Formula, Symmetry, System, Functional, Remark, Result
rhombohedral Al7PAs6, "R3m, #160", "neutral aluminum on the arsenic site (site 4 of 6), simulation box of 56 atoms", PBE, -, mean radial shift ⟨Δr⟩ of the defect's first neighbours (negative if inward) 0.111 Å; largest displacement of a host atom 0.159 Å
Mo2SSe3, P3m1, "Nb substituting for Mo (next to 6 Se), 25% Nb", r2SCAN+D3(BJ), "doubtful: the moment doesn't fit the electron count, so bands are partly filled on this k-mesh", theoretical energy separation between the highest filled and lowest empty states 0.000 eV
rutile magnesium difluoride, "P42/mnm, #136", "(100) facet, 4.6 Å slab", HSE06@PBE, -, electron affinity χ 2.59 eV
Ge2InSbSe5, P3m1, "neutral Ge interstitial, 36-atom cell, from the pure elements", LDA, doubtful: it includes the strain energy of another functional's geometry, E_f 0.06 eV